Calculated properties

PBEsol+DMFT gives CoNi4 in R-3m (+2.4% uniaxial strain along [0001]) a largest lasting moment of a d shell in the paramagnet of 0.943 μB, a largest instantaneous moment of a d shell of 1.654 μB and a mass enhancement of the quasiparticles of 2.278.
PBEsol+DMFT predicts that Mn5ZnGa4 in P4/mmm (+1.6% biaxial strain in the (001) plane) has a largest lasting moment of a d shell in the paramagnet of 2.711 μB and a largest instantaneous moment of a d shell of 3.060 μB.
PBEsol+DMFT predicts that monoclinic MoRe4Ta2 in C2/m has a largest lasting moment of a d shell in the paramagnet of 0.027 μB, a largest instantaneous moment of a d shell of 1.719 μB and a mass enhancement of the quasiparticles of 1.016.
PBEsol+DMFT gives tetragonal Ni3Mn in I4/mmm a largest lasting moment of a d shell in the paramagnet of 3.431 μB and a largest instantaneous moment of a d shell of 3.612 μB.
PBEsol+DMFT predicts that cubic Cr2P (dichromium phosphide) in Fm-3m has a largest lasting moment of a d shell in the paramagnet of 1.915 μB and a largest instantaneous moment of a d shell of 2.671 μB.
PBEsol+DMFT gives trigonal Sn2Co3Ni6Pd in P-3m1 a largest lasting moment of a d shell in the paramagnet of 1.684 μB and a largest instantaneous moment of a d shell of 1.880 μB.
PBEsol+DMFT predicts that rhombohedral Pd3Te8 in R-3 has a largest lasting moment of a d shell in the paramagnet of 0.033 μB, a largest instantaneous moment of a d shell of 0.792 μB and a mass enhancement of the quasiparticles of 1.020.
PBEsol+DMFT gives rhombohedral Ti2NiFeO6 in R3 a largest lasting moment of a d shell in the paramagnet of 3.805 μB and a largest instantaneous moment of a d shell of 3.834 μB.